First-principles data

When γ-polytype InSe (R3m) where Zn occupies 6.25% of the In sites, dopant density 1.1 × 10²¹ cm⁻³ (bulk layered crystal, periodic array of neutral dopants, site beside 3 Se and 1 In (in its layer's lower half, along z), at the undoped r2SCAN+rVV10 lattice, site symmetry 3m) is calculated with r2SCAN+rVV10 (remark: not checked against measurements; another form is close in energy, and other methods may prefer it), the interatomic distance from Zn averaged over its first nearest neighbors (1NN) is 2.516 angstrom, the distance from Zn to its closest neighboring atom is 2.462 angstrom, the largest first-shell Zn–neighbor separation is 2.678 angstrom, the displacement of the Zn atom from its ideal lattice site is 0.16 angstrom, the magnetic moment per dopant atom is 0.35 μ_B and the mean nearest-neighbour distance at the substitution site in the pristine host is 2.680 angstrom.